Al₃YN₄ in Pmn2₁, no. 31 / r2SCAN / volume: 12.0 Å³ per atom